Relaxed structures from a DFT study of Rh on Si's site at the perfect screw dislocation in Si (Fd-3m)

They can include metastable forms and reference structures, such as a clean host or a free molecule. Learned potentials proposed many of the starting structures, and made any amorphous part.

The defect in the dipole's cell (RhSi575), relaxed in r2SCAN:
576
Lattice="20.3435 -18.8596 1.9249 19.8426 18.8596 -1.9245 0 0 15.3992" pbc="T T T"
Si 28.894 9.809 -0.954
Si 13.28 8.974 -0.698
Si 26.663 9.058 -0.735
Si 13.277 6.617 -0.63
Si 15.501 9.775 -0.555
Si 24.412 13.007 -0.575
Si 17.764 5.877 -0.465
Si 24.448 5.917 -0.537
Si 19.983 6.682 -0.454
Si 19.973 9.04 -0.496
Si 22.196 9.842 -0.538
Si 15.498 12.134 -0.52
Si 22.188 12.202 -0.484
Si 17.717 12.935 -0.444
Si 17.793 3.522 -0.324
Si 17.693 15.291 -0.31
Si 19.905 16.105 -0.288
Si 13.569 -0.452 0.047
Si 15.734 0.364 -0.031
Si 39.038 0.384 0.015
Si 19.837 18.457 -0.037
Si 32.253 0.315 0.074
Si 5.59 0.442 0.083
Si 24.657 -3.505 0.387
Si 13.503 -2.812 0.36
Si 28.962 0.375 0.371
Si 5.485 2.788 0.36
Si 34.526 3.482 0.412
Si 26.881 -2.705 0.522
Si 11.317 -3.702 0.645
Si 32.315 2.662 0.578
Si 7.716 3.514 0.608
Si 11.307 -6.022 0.721
Si 7.711 5.89 0.701
Si 29.154 -6.643 0.823
Si 30.023 6.657 0.85
Si 30.022 9.018 0.924
Si 9.055 -6.691 1.045
Si 9.926 6.662 1.044
Si 9.926 9.028 0.96
Si 31.353 -5.823 1.146
Si 27.782 5.944 1.146
Si 31.322 -3.42 1.186
Si 27.789 3.605 1.2
Si 12.156 9.789 1.173
Si 25.55 9.843 1.233
Si 12.202 2.679 1.347
Si 14.409 5.846 1.339
Si 25.545 12.209 1.299
Si 6.76 -2.664 1.38
Si 16.631 6.646 1.435
Si 23.33 6.701 1.398
Si 16.624 9.004 1.386
Si 23.321 9.061 1.369
Si 18.846 9.806 1.429
Si 14.376 12.92 1.392
Si 4.542 -3.488 1.502
Si 33.57 -2.784 1.538
Si 25.586 2.775 1.516
Si 14.424 3.487 1.488
Si 21.108 5.902 1.476
Si 18.836 12.163 1.474
Si 21.054 12.967 1.464
Si 10.282 -0.549 1.604
Si 18.919 2.736 1.633
Si 21.133 3.544 1.608
Si 21.024 15.322 1.608
Si 25.548 0.418 1.827
Si 23.37 -0.384 1.905
Si 33.496 -0.44 1.893
Si 2.186 0.415 1.91
Si 12.402 0.355 1.882
Si 18.992 0.385 1.897
Si 35.711 0.368 1.944
Si 16.783 -0.43 1.95
Si 6.671 -0.339 2.029
Si 19.151 -16.123 2.19
Si 21.363 -15.307 2.207
Si 21.287 -3.536 2.203
Si 16.832 -2.784 2.184
Si 23.5 -2.726 2.247
Si 21.348 -12.95 2.336
Si 19.094 -6.696 2.338
Si 21.313 -5.891 2.346
Si 14.619 -3.589 2.29
Si 35.661 2.712 2.284
Si 4.358 3.575 2.287
Si 16.885 -12.215 2.381
Si 23.566 -12.146 2.409
Si 16.88 -9.857 2.428
Si 23.569 -9.787 2.439
Si 19.101 -9.054 2.383
Si 14.632 -5.945 2.422
Si 14.664 -13.018 2.476
Si 25.798 -6.622 2.509
Si 10.152 -2.773 2.512
Si 12.414 -9.095 2.626
Si 25.789 -8.978 2.575
Si 12.416 -6.745 2.632
Si 28.053 -3.486 2.571
Si 31.16 3.5 2.588
Si 28.035 -5.853 2.695
Si 8.811 2.87 2.655
Si 31.154 5.858 2.716
Si 28.822 0.549 2.868
Si 8.706 0.563 2.932
Si 28.895 9.823 2.901
Si 7.934 -5.869 3.036
Si 11.057 5.854 3.037
Si 32.496 -6.71 3.076
Si 28.913 2.859 3.086
Si 26.674 6.691 3.131
Si 13.274 9.005 3.147
Si 26.668 9.054 3.13
Si 7.944 -3.499 3.156
Si 30.266 -2.749 3.196
Si 11.06 3.487 3.18
Si 13.282 6.641 3.219
Si 24.447 5.923 3.318
Si 15.502 9.783 3.295
Si 22.193 9.836 3.308
Si 15.493 12.14 3.328
Si 24.408 12.996 3.263
Si 34.703 -3.584 3.449
Si 24.468 3.567 3.439
Si 17.757 5.871 3.383
Si 19.978 6.676 3.391
Si 19.97 9.034 3.351
Si 22.185 12.195 3.362
Si 17.713 12.941 3.407
Si 3.391 -2.719 3.484
Si 15.564 2.701 3.47
Si 17.781 3.513 3.521
Si 17.688 15.298 3.545
Si 36.917 -2.782 3.556
Si 22.254 2.765 3.552
Si 19.9 16.107 3.567
Si 26.778 -0.341 3.732
Si 3.234 -0.378 3.826
Si 20.109 -0.401 3.847
Si 36.879 -0.429 3.813
Si 15.606 0.357 3.826
Si 22.302 0.413 3.813
Si 19.83 18.457 3.847
Si 13.38 -0.458 3.929
Si 5.401 0.436 3.901
Si 32.51 0.36 3.92
Si 39.082 0.384 3.852
Si 22.491 -16.094 4.106
Si 17.954 -3.567 4.123
Si 20.166 -2.754 4.098
Si 18.033 -15.341 4.151
Si 24.644 -3.486 4.235
Si 13.489 -2.803 4.208
Si 30.393 -0.552 4.181
Si 5.47 2.795 4.212
Si 18.011 -12.985 4.285
Si 24.688 -12.93 4.336
Si 20.23 -12.178 4.272
Si 20.225 -9.82 4.311
Si 15.758 -6.724 4.334
Si 22.443 -6.655 4.296
Si 17.976 -5.923 4.257
Si 34.522 3.49 4.268
Si 13.543 -12.238 4.446
Si 15.76 -9.082 4.369
Si 22.447 -9.015 4.35
Si 24.665 -5.848 4.391
Si 26.864 -2.669 4.353
Si 32.301 2.686 4.419
Si 26.91 -12.147 4.505
Si 13.542 -9.886 4.508
Si 26.912 -9.792 4.516
Si 11.257 -3.527 4.459
Si 7.655 3.686 4.495
Si 11.266 -5.903 4.556
Si 7.669 6.004 4.567
Si 29.15 -6.682 4.684
Si 30.021 6.658 4.7
Si 29.141 -9.04 4.76
Si 9.929 9.025 4.815
Si 30.02 9.019 4.772
Si 9.05 -6.672 4.902
Si 9.921 6.668 4.891
Si 31.401 -6.015 5.005
Si 27.801 5.893 5.028
Si 31.411 -3.696 5.066
Si 27.809 3.526 5.112
Si 12.161 9.77 5.056
Si 25.537 9.861 5.078
Si 25.532 12.218 5.15
Si 6.769 -2.696 5.201
Si 12.213 2.652 5.225
Si 14.406 5.84 5.187
Si 23.321 6.705 5.247
Si 16.624 9.003 5.235
Si 23.315 9.063 5.218
Si 4.547 -3.505 5.34
Si 14.432 3.474 5.343
Si 21.101 5.906 5.324
Si 16.631 6.642 5.286
Si 18.847 9.806 5.278
Si 18.838 12.165 5.323
Si 14.38 12.912 5.253
Si 21.06 12.97 5.313
Si 33.595 -2.812 5.386
Si 25.582 2.784 5.373
Si 8.685 0.533 5.455
Si 18.91 2.738 5.478
Si 21.123 3.55 5.454
Si 21.033 15.329 5.457
Si 33.661 -0.457 5.748
Si 6.565 -0.372 5.736
Si 18.972 0.385 5.722
Si 25.672 0.437 5.654
Si 16.781 -0.432 5.753
Si 23.453 -0.373 5.752
Si 2.192 0.413 5.815
Si 35.825 0.359 5.796
Si 12.3 0.325 5.876
Si 19.166 -16.124 6.038
Si 16.826 -2.783 6.024
Si 21.377 -15.314 6.055
Si 14.615 -3.592 6.134
Si 21.291 -3.528 6.057
Si 23.506 -2.716 6.105
Si 35.675 2.701 6.125
Si 4.356 3.573 6.144
Si 21.355 -12.957 6.186
Si 16.886 -12.211 6.234
Si 19.102 -9.05 6.236
Si 19.096 -6.692 6.192
Si 21.315 -5.886 6.199
Si 14.665 -13.013 6.336
Si 23.573 -12.154 6.26
Si 16.881 -9.853 6.281
Si 23.567 -9.798 6.289
Si 14.633 -5.947 6.263
Si 25.793 -9.015 6.419
Si 12.409 -6.731 6.435
Si 25.788 -6.653 6.353
Si 28.008 -3.506 6.393
Si 8.819 2.756 6.363
Si 12.409 -9.088 6.45
Si 28.012 -5.871 6.539
Si 10.162 -2.883 6.505
Si 31.126 3.48 6.451
Si 31.137 5.849 6.565
Si 30.362 -0.589 6.672
Si 28.892 9.816 6.749
Si 10.265 -0.576 6.781
Si 7.918 -5.865 6.894
Si 30.257 -2.898 6.911
Si 11.041 5.848 6.883
Si 32.507 -6.741 6.986
Si 7.914 -3.499 7.035
Si 28.906 2.764 7.047
Si 11.028 3.48 7.004
Si 26.655 6.728 6.955
Si 13.28 8.971 7.007
Si 26.657 9.075 6.965
Si 13.277 6.615 7.072
Si 15.501 9.775 7.147
Si 24.413 13.002 7.124
Si 17.765 5.878 7.235
Si 24.44 5.927 7.163
Si 19.985 6.681 7.246
Si 19.974 9.039 7.204
Si 22.197 9.841 7.162
Si 15.497 12.134 7.185
Si 22.188 12.201 7.216
Si 34.705 -3.593 7.312
Si 3.409 -2.722 7.328
Si 15.582 2.71 7.329
Si 24.454 3.572 7.291
Si 17.716 12.936 7.259
Si 36.914 -2.785 7.418
Si 22.241 2.768 7.396
Si 17.795 3.522 7.377
Si 17.691 15.293 7.398
Si 19.902 16.105 7.416
Si 32.384 0.307 7.615
Si 22.281 0.414 7.628
Si 3.362 -0.378 7.692
Si 13.571 -0.45 7.747
Si 20.078 -0.401 7.68
Si 26.646 -0.379 7.686
Si 36.863 -0.436 7.712
Si 15.737 0.366 7.669
Si 39.052 0.382 7.725
Si 19.827 18.456 7.682
Si 5.588 0.44 7.786
Si 20.156 -2.753 7.946
Si 28.758 0.546 7.93
Si 22.488 -16.093 7.969
Si 18.04 -15.341 7.995
Si 17.944 -3.562 7.971
Si 18.015 -12.985 8.133
Si 20.232 -12.18 8.118
Si 22.439 -6.663 8.146
Si 17.968 -5.92 8.107
Si 24.642 -3.505 8.084
Si 13.504 -2.81 8.06
Si 5.483 2.786 8.062
Si 34.519 3.465 8.103
Si 24.689 -12.931 8.197
Si 20.225 -9.823 8.159
Si 15.754 -9.082 8.221
Si 22.445 -9.02 8.199
Si 15.748 -6.723 8.186
Si 24.66 -5.864 8.237
Si 26.861 -2.702 8.224
Si 32.301 2.64 8.232
Si 13.526 -12.23 8.297
Si 11.318 -3.7 8.345
Si 7.715 3.511 8.31
Si 26.904 -12.13 8.404
Si 13.526 -9.866 8.355
Si 26.908 -9.78 8.394
Si 11.307 -6.02 8.421
Si 7.709 5.886 8.403
Si 29.143 -6.676 8.531
Si 29.143 -9.037 8.612
Si 30.019 6.666 8.554
Si 30.023 9.025 8.625
Si 9.055 -6.685 8.747
Si 9.924 6.657 8.748
Si 9.924 9.021 8.667
Si 31.367 -5.928 8.862
Si 31.356 -3.57 8.932
Si 27.757 3.679 8.931
Si 27.766 5.998 8.864
Si 12.158 9.771 8.89
Si 25.549 9.845 8.941
Si 12.203 2.68 9.048
Si 14.409 5.848 9.042
Si 25.545 12.21 9.003
Si 6.761 -2.666 9.08
Si 16.632 6.646 9.136
Si 23.329 6.704 9.103
Si 16.624 9.004 9.087
Si 23.32 9.062 9.071
Si 18.846 9.806 9.129
Si 14.372 12.919 9.098
Si 4.543 -3.492 9.202
Si 33.572 -2.808 9.234
Si 25.57 2.791 9.217
Si 14.425 3.489 9.19
Si 21.108 5.903 9.179
Si 18.835 12.163 9.176
Si 21.054 12.966 9.165
Si 10.284 -0.548 9.304
Si 18.921 2.737 9.336
Si 21.134 3.545 9.314
Si 21.024 15.322 9.31
Si 25.495 0.434 9.528
Si 33.447 -0.468 9.571
Si 23.333 -0.38 9.606
Si 35.673 0.347 9.638
Si 2.18 0.413 9.62
Si 12.404 0.356 9.582
Si 18.994 0.386 9.606
Si 16.785 -0.428 9.654
Si 6.672 -0.34 9.731
Si 19.155 -16.124 9.893
Si 21.365 -15.309 9.909
Si 21.282 -3.538 9.903
Si 16.834 -2.783 9.885
Si 23.491 -2.722 9.947
Si 21.347 -12.953 10.038
Si 19.092 -6.699 10.039
Si 21.31 -5.893 10.048
Si 14.621 -3.587 9.99
Si 35.648 2.695 9.98
Si 4.356 3.574 9.989
Si 16.881 -12.223 10.08
Si 23.564 -12.15 10.11
Si 16.877 -9.863 10.129
Si 23.564 -9.792 10.14
Si 19.098 -9.057 10.084
Si 14.633 -5.944 10.122
Si 14.658 -13.029 10.173
Si 25.787 -6.635 10.207
Si 10.153 -2.772 10.213
Si 12.415 -9.092 10.328
Si 25.782 -8.987 10.275
Si 12.418 -6.742 10.333
Si 28.03 -3.513 10.259
Si 31.157 3.471 10.271
Si 28.019 -5.872 10.393
Si 28.802 0.541 10.405
Si 8.811 2.869 10.356
Si 31.155 5.837 10.404
Si 8.707 0.563 10.632
Si 28.896 9.824 10.605
Si 7.935 -5.867 10.738
Si 11.058 5.853 10.74
Si 32.499 -6.736 10.81
Si 30.245 -2.811 10.834
Si 28.911 2.839 10.759
Si 26.667 9.062 10.845
Si 7.944 -3.498 10.857
Si 11.059 3.486 10.881
Si 13.282 6.64 10.927
Si 26.675 6.701 10.857
Si 13.274 9.003 10.862
Si 24.448 5.924 11.025
Si 15.502 9.784 10.997
Si 22.193 9.835 11.011
Si 15.492 12.141 11.032
Si 24.409 12.996 10.966
Si 17.758 5.87 11.084
Si 19.979 6.675 11.094
Si 19.971 9.033 11.052
Si 22.186 12.194 11.063
Si 17.712 12.942 11.108
Si 34.693 -3.583 11.163
Si 3.391 -2.721 11.185
Si 15.565 2.7 11.172
Si 17.783 3.512 11.223
Si 24.472 3.568 11.152
Si 17.683 15.3 11.247
Si 36.905 -2.782 11.262
Si 22.258 2.765 11.26
Si 19.896 16.108 11.268
Si 26.785 -0.332 11.379
Si 3.237 -0.38 11.529
Si 36.816 -0.432 11.536
Si 15.607 0.357 11.529
Si 22.311 0.414 11.535
Si 19.82 18.459 11.543
Si 13.381 -0.457 11.63
Si 20.116 -0.4 11.559
Si 32.387 0.304 11.611
Si 5.402 0.437 11.602
Si 39.038 0.379 11.563
Si 22.489 -16.095 11.81
Si 18.022 -15.351 11.849
Si 17.956 -3.567 11.825
Si 20.169 -2.753 11.802
Si 30.255 -0.643 11.751
Si 24.651 -3.478 11.927
Si 13.49 -2.803 11.909
Si 5.471 2.796 11.913
Si 18.005 -12.992 11.985
Si 24.687 -12.93 12.038
Si 20.226 -12.181 11.972
Si 20.223 -9.822 12.011
Si 15.758 -6.726 12.035
Si 22.446 -6.654 11.997
Si 17.976 -5.924 11.958
Si 26.868 -2.652 12.041
Si 34.504 3.47 11.962
Si 13.539 -12.246 12.143
Si 15.759 -9.085 12.069
Si 22.446 -9.014 12.051
Si 24.668 -5.841 12.089
Si 32.285 2.648 12.109
Si 26.909 -12.146 12.207
Si 13.541 -9.892 12.206
Si 26.911 -9.791 12.217
Si 11.257 -3.526 12.159
Si 7.656 3.688 12.195
Si 11.266 -5.902 12.257
Si 7.67 6.007 12.268
Si 29.143 -6.677 12.387
Si 30.029 6.641 12.396
Si 29.138 -9.035 12.462
Si 9.929 9.033 12.516
Si 30.023 9.006 12.468
Si 9.051 -6.671 12.604
Si 9.921 6.674 12.592
Si 31.385 -5.99 12.717
Si 27.82 5.853 12.731
Si 31.364 -3.664 12.775
Si 27.847 3.469 12.823
Si 12.155 9.791 12.762
Si 25.536 9.863 12.787
Si 6.77 -2.696 12.901
Si 12.213 2.65 12.925
Si 14.407 5.836 12.889
Si 16.625 9.002 12.935
Si 23.316 9.062 12.921
Si 25.532 12.22 12.855
Si 4.549 -3.506 13.041
Si 14.432 3.472 13.043
Si 21.101 5.905 13.027
Si 16.631 6.642 12.986
Si 23.322 6.703 12.952
Si 18.848 9.806 12.977
Si 18.839 12.165 13.021
Si 14.376 12.92 12.953
Si 21.06 12.971 13.012
Si 33.561 -2.813 13.088
Si 25.606 2.772 13.076
Si 8.687 0.533 13.154
Si 18.912 2.737 13.18
Si 21.126 3.548 13.158
Si 21.035 15.329 13.153
Si 6.568 -0.372 13.435
Si 18.975 0.384 13.429
Si 25.748 0.429 13.361
Si 33.493 -0.475 13.507
Si 16.783 -0.433 13.456
Si 23.506 -0.371 13.461
Si 35.706 0.341 13.518
Si 2.186 0.414 13.511
Si 12.298 0.325 13.576
Si 19.154 -16.127 13.739
Si 16.827 -2.784 13.725
Si 21.369 -15.315 13.755
Si 14.615 -3.593 13.835
Si 21.301 -3.526 13.758
Si 23.52 -2.716 13.805
Si 35.65 2.691 13.829
Si 4.356 3.578 13.842
Si 21.354 -12.956 13.886
Si 16.878 -12.219 13.932
Si 19.1 -9.052 13.936
Si 19.097 -6.693 13.892
Si 21.318 -5.885 13.899
Si 14.657 -13.028 14.032
Si 23.575 -12.148 13.959
Si 16.878 -9.859 13.981
Si 23.575 -9.787 13.989
Si 14.632 -5.949 13.962
Si 12.409 -9.092 14.149
Si 25.803 -8.993 14.118
Si 12.409 -6.734 14.134
Si 25.809 -6.623 14.051
Si 28.059 -3.426 14.073
Si 8.82 2.756 14.062
Si 28.036 -5.812 14.237
Si 10.162 -2.883 14.205
Rh 30.432 -0.301 14.195
Si 31.159 3.468 14.157
Si 31.148 5.838 14.264
Si 30.263 -2.568 14.53
Si 10.264 -0.577 14.481
Si 7.918 -5.865 14.595
Si 11.041 5.849 14.581
Si 32.493 -6.711 14.694
Si 7.914 -3.499 14.735
Si 28.985 2.634 14.726
Si 11.028 3.481 14.703
Si 26.668 6.704 14.65
Si 34.691 -3.586 15.009
Si 3.41 -2.72 15.026
Si 15.582 2.707 15.029
Si 24.467 3.56 14.99
Si 36.903 -2.783 15.117
Si 22.25 2.763 15.096
Si 22.309 0.409 15.328
Si 3.365 -0.376 15.384
Si 20.096 -0.401 15.38
Si 26.765 -0.38 15.411
Si 36.842 -0.432 15.396
Si 20.161 -2.753 15.645
Si 22.486 -16.09 15.667
Si 18.022 -15.35 15.695
Si 17.948 -3.562 15.67
Si 18.008 -12.992 15.832
Si 20.227 -12.183 15.817
Si 22.444 -6.662 15.845
Si 17.969 -5.919 15.806
Si 24.692 -12.924 15.895
Si 20.225 -9.825 15.858
Si 15.754 -9.081 15.919
Si 22.446 -9.019 15.898
Si 15.749 -6.723 15.885
Si 24.667 -5.861 15.937
Si 13.531 -12.232 15.995
Si 26.907 -12.119 16.102
Si 13.528 -9.868 16.053
Si 26.915 -9.765 16.091
Si 29.149 -9.012 16.309
